SrHfO3 perovskite, (111) film at 0% biaxial strain, space group Pnma, pseudocubic axes a ≤ b ≤ c by LDA (remark: the same calculation in PBEsol on the r2SCAN+rVV10 structure missed its lab check) -> electronic dielectric constant along a 4.44, high-frequency relative permittivity ε_∞ in the b direction 4.47, optical permittivity ε_∞ along c 4.47
aqueous equilibrium [MnCl3(H2O)2]⁻ + Cl⁻ ⇌ [MnCl4]²⁻ + 2 H2O by ωB97M-V/SMD//B3LYP-D4 with no outer waters (remark: this method missed its lab check; the method's mean absolute error on like measurements is 8.1 log units) -> binding constant expressed as log10 K at 25 °C 5.8, standard free energy of reaction (ΔG°_r, 25 °C) -33.4 kJ/mol
HfN (Fm-3m), Co migration by the vacancy mechanism, on Hf's site, paired with a vacancy of Hf by optB86b-vdW on r²SCAN geometries (remark: not checked against measurements; activation energies built on it missed their lab check) -> E_m (3D) 3.09 eV, highest saddle-point energy for solute jumps, relative to the most stable solute–vacancy pair 3.09 eV
Ta2N (P-31m), Al migration by the vacancy mechanism, on Ta's site, paired with a vacancy of Ta by r2SCAN (remark: this method missed its lab check) -> diffusion activation energy at constant vacancy concentration 3.41 eV
an isolated pair of neutral Ge and Hg atoms, lowest electronic state found by scalar-relativistic r²SCAN -> highest occupied orbital eigenvalue ε_H at 1.4 Å -5.42 eV, highest occupied orbital eigenvalue ε_H at 1.5 Å -5.29 eV, highest occupied orbital eigenvalue ε_H at 1.6 Å -5.18 eV, highest occupied orbital eigenvalue ε_H at 1.8 Å -5.01 eV, highest occupied orbital eigenvalue ε_H at 2 Å -4.86 eV, highest occupied orbital eigenvalue ε_H at 2.2 Å -4.73 eV
Al(CH3CH(CH2)CH3)3I adsorbed on Al/Sc-terminated Al3Sc(111) by RPBE//rev-vdW-DF2 (remark: the same calculation in rev-vdW-DF2 missed its lab check; an adsorbate has partly split) -> ΔE_form (ref. Al(s), CH4(g), HI(g), H2(g)) 8.71 eV
Hf_Al at the 180° domain wall parallel to (21-30) in hexagonal wurtzite AlN, an IDB* with a kink every 2½ cells, whose step moves those kinks, at +4% biaxial strain across the polar axis, charge +1, one defect per 83 Å² of wall by r²SCAN+rVV10 -> smallest Hf bond length, most stable domain-wall configuration 2.04 Å, Bader atomic charge of Hf in the minimum-energy configuration at the domain wall 2.38 e, shortest Hf bond length in the preferred domain 2.06 Å, net Bader charge of Hf in the lower-energy domain 2.37 e
amorphous Zn2SiO4 network, reaction Si-O + HF → Si-F + H-O of one molecule with one Si-O bond, at the bond with the lowest transition state found by r²SCAN+rVV10 (remark: barely checked against measurements; a learned potential made the glass; probably about 0.2 eV too low, to judge by coupled cluster on molecules; the search is unsure in glasses with a metal; the molecule may have easier ways to react; a higher saddle may lie on the way; the molecule is no longer intact at the start) -> activation barrier ΔE‡ referenced to the molecule's most stable precursor state at the bond 0.63 eV
quartz (silica) (P3_221, No. 154), silver interstitial (Ag_i), net spin 1 μB at charge 0 and 0 μB at charge -1, in a metastable form at charge -1 by r²SCAN + one-dimensional multiphonon theory with HSE06 coupling (remark: one charge is never the lowest (negative U); near or past the s-wave limit, so it only shows fast capture; such values missed their lab check badly, and real capture can be far faster) -> direct multiphonon-emission cross section for conduction-band electron capture at 300 K, q = 0 9.2e-14 cm²
2,4-dimethyl-1,3-pentadiene adsorbed on hydroxylated α-Al2O3(0001), with 15.3 bridging OH per nm², coverage 0.73 per nm², intact by r²SCAN+rVV10 (remark: not checked against measurements) -> adsorption energy, negative when adsorption is favourable -0.76 eV
amorphous Si3N4 with 4.3 NH2 and 4.3 NH per nm², reaction [C4H11N]* + MoO2Cl2 → [C4H11N]·MoO2Cl2 at a full inhibitor layer of butylamine (bound by BuNH2 → C4H11N*; 1.7 per nm²), 1.16 nm² cell, gas at 10 Pa by transition-state theory on r²SCAN+rVV10 (remark: not checked against measurements; an unconfirmed saddle; its edge-sharing tetrahedra may be unusually reactive; one patch of a glass that a learned potential made; the slab has a lower form; with estimated vibrations) -> Arrhenius activation energy referenced to the adsorbed state at 400 °C 0.81 eV, log10 of the frequency factor for reaction of the adsorbed molecule in s⁻¹ at 400 °C 13.2, log10(k/s⁻¹) from the adsorbed state at 400 °C 7.1, log10 k_r (reverse reaction, k_r in s⁻¹) at 400 °C 9.2, log10 of the reactive sticking coefficient at 400 °C 0.0
InCp adsorbed on amorphous InGaZnO4 with 6.9 OH per nm², coverage 0.86 per nm², intact by ωB97M-V//r²SCAN+rVV10 (remark: not checked against measurements; partly dissociated, with a bond stretched by over 18%; one small patch, and a learned potential made the glass; the surface is metastable, as it has a lower form) -> adsorption energy, negative when adsorption is favourable -0.93 eV
adsorbed Ge monomer on the p(2×2) buckled-dimer phase of clean Si(100) by r²SCAN+rVV10 (remark: probably depends on the cell's size) -> d_min(adatom–Si) at the lowest-energy adsorption site 2.45 Å, height h at the preferred adsorption site, above the top atom of the clean surface 0.74 Å, Bader charge at the lowest-energy site 0.10 e, magnitude of the adatom's Hirshfeld magnetic moment (spin only) at the lowest-energy site 0.01 μ_B
EtSH adsorbed on W(110), with half a layer of O in threefold hollows (2×1), coverage 0.88 per nm², reacted: split into C2H5S (on W) and H (on W), 1 S-H bond opened by vdW-DF2 (remark: not checked against measurements; other products may be lower) -> adsorption energy of the reacted state relative to the gas-phase molecule (negative if exothermic) -1.56 eV
Ru(0001) with adsorbed cyclo-CH2CHCHCHCHCH by optB88-vdW//rev-vdW-DF2 (remark: the same calculation in rev-vdW-DF2 missed its lab check) -> ΔE_form (ref. CH4(g) and H2(g)) 4.05 eV
CH3CH2CHC(a) → CH3CHCHC(a) + H(a) on the Ir(111) facet by rev-vdW-DF2 (remark: not checked against measurements) -> energy of reaction with all species adsorbed separately 0.01 eV
wz-BeO, stress-free by r2SCAN (remark: not checked against measurements) -> ε_11^S (static, ⊥ c) 6.71, static dielectric constant parallel to c at constant strain, ε_∥^S 7.50, high-frequency dielectric constant perpendicular to the c axis 2.94, ε∞ (E ∥ c) 3.00
chlorine substituting for oxygen in amorphous indium gallium oxide with In:Ga = 2:1, charge +1, as a chloride ion, with Cl bonded to Ga at 2.35 Å, In at 2.57 Å, In at 2.68 Å by r2SCAN (remark: a learned potential made the glass) -> highest harmonic vibrational frequency of the defect atoms (host fixed) 275 1/cm, net atomic charge of that Cl from Bader analysis -0.63 e
gaseous ClNO, name: nitrosyl chloride by ωB97X-D3(BJ) -> Hirshfeld charge on N 0.15 e, Hirshfeld charge on O 0.02 e, Hirshfeld charge on Cl -0.17 e
gaseous GaH2(OiPr), name: dihydrido(isopropoxo)gallium by CCSD(T)//ωB97X-D3(BJ) (remark: not checked against measurements) -> first vertical ionization energy 10.03 eV, IE_ad 9.29 eV, adiabatic electron affinity (AEA) 0.25 eV, vertical electron detachment energy of the anion 1.12 eV
yttrium nickel borocarbide (I4/mmm, No. 139), r2SCAN structure by r²SCAN + Boltzmann transport with a constant relaxation time (remark: this method missed its lab check on Hall coefficients for a constant mean free path) -> initial slope dρ_H/dB of the ordinary Hall resistivity for B ∥ a at 295 K (negative if electron-like) -1.44 ×10⁻¹⁰ m³/C, ordinary part of the weak-field Hall coefficient at 295 K for H//c (R_H < 0 if electron-like) -1.70 ×10⁻¹⁰ m³/C, orientation-averaged normal Hall coefficient at 295 K (low field, negative for n-type conduction) -1.53 ×10⁻¹⁰ m³/C
vacuum-separated Hf0.5Zr0.5O2 (112) slab containing 8 cation planes and constructed from the tetragonal structure (space group P42/nmc), indexed on a 3.6 × 3.6 × 5.2 Å cell, Hf and Zr in alternate planes, with 1 × (O replaced by NH) on each face per 37 Å² cell by r²SCAN+rVV10 (remark: not checked against measurements; it may have no barrier to the lower form; sensitive to the arrangement of H; only metastable; the k-mesh can miss a band edge) -> higher of the two faces' vacuum levels minus the valence band edge energy 5.60 eV, ionisation energy on the lower-vacuum-level side 4.90 eV, higher-vacuum-level-side electron affinity 2.59 eV, electron affinity (EA) on the lower-vacuum-level side 1.89 eV, theoretical band gap (counting any surface states) 3.01 eV
the third transition state in the aqueous cleavage of the Si-N bond of Si(NH2)3-NHSiH3 (a cluster model of silicon nitride) by H3PO4 with H3O⁺, 3 further explicit waters, etchant at 1 mol/L, its parts already together, associative path; at this point: Si-O forms by ωB97M-V/SMD//B3LYP-D4 -> Si-N WBO (bond to leaving group) 0.83, intrinsic atomic orbital partial charge on the central silicon atom 1.76 e, IAO-derived partial atomic charge on the N being displaced -1.18 e, WBI(Si–O, forming) 0.06
a-InGaZnO (In:Ga:Zn = 10:1:1), O atom (bonded to 3 In and 1 Ga; 3.06 Å from the defect) at an O vacancy (charge 0; the missing O was bonded to 2 In and 1 Ga; nearest metals Ga at 1.8 Å, In at 2.1 Å, In at 2.6 Å, In at 3.1 Å and In at 3.2 Å) by r2SCAN (remark: such values missed their lab check; a learned potential made the glass; it may ionize in a larger cell) -> C_Q (e²qQ/h) of ¹⁷O 3.43 MHz, quadrupolar asymmetry 0.47
the gas-phase dissociative ionization e⁻ + ZnEt(OiPr) → ZnEt + OiPr⁺ (rearranged) + 2 e⁻ by ωB97M-V//ωB97X-D3(BJ) (remark: not checked against measurements) -> E_th (thermochemical, 0 K) 9.31 eV
the gas-phase dissociation ZrHCl2 → ZrCl2 + H by r²SCAN-D4//ωB97X-D3(BJ) (remark: not checked against measurements) -> energy required to break the bond at T = 0 K 3.00 eV
H-terminated Ge(110) except at the reaction site, reaction SiH2(g) → SiH2* (addition to dangling bonds; the Si atom bridges the two sites) at two bonded surface atoms (bare Ge and bare Ge), 1.36 nm² cell by HSE06-D3(BJ)//r²SCAN+rVV10 with a ωB97M-V cluster correction (remark: not checked against measurements; a structure isn't fully relaxed) -> E_rxn (product vs. separated reactants) -2.54 eV
cubic indium(III) oxide, substitutional chromium impurity at the indium site (CrIn), on the In site with 6 O neighbours at a mean 2.19 Å, net spin 1 μB at charge +2 and 2 μB at charge +1 by DD-r²SCAN + one-dimensional multiphonon theory with HSE06 coupling (remark: other routes probably dominate; depends on where the coupling is taken; such values missed their lab check badly, and real capture can be far faster) -> direct multiphonon-emission cross section for conduction-band electron capture at 300 K, q = +2 1.2e-20 cm²
4H-silicon carbide (P6_3mc, No. 186), tantalum interstitial (Ta_i), net spin 0 μB at charge +1 and 1 μB at charge 0 by DD-r²SCAN (remark: a lower electronic state was found; such barriers missed their lab check, and real ones can be far lower) -> Marcus barrier for valence-band hole capture by the 0 charge state 1.80 eV
the (312) twin boundary in rutile SnO2 by r2SCAN (remark: not checked against measurements; a lower structure may exist; may depend on the cell's size) -> work of separation, W_sep 2.00 J m-2
gaseous Pt(acac), name: (acetylacetonato)platinum by ωB97X-D3(BJ) -> center-to-ligand Pt-O separation 2.037 Å, angle between two Pt–O bonds 101 °
YWC2 (Pnma, No. 62), r2SCAN structure, axes b < a < c by PBEsol -> G/A (ballistic) across (001) 0.369 ×10¹⁵ S/m², G/A (ballistic) across (100) 0.261 ×10¹⁵ S/m², G/A (ballistic) across (010) 0.403 ×10¹⁵ S/m², G/A (ballistic) across (110) 0.375 ×10¹⁵ S/m², G/A (ballistic) across (101) 0.302 ×10¹⁵ S/m², G/A (ballistic) across (011) 0.397 ×10¹⁵ S/m²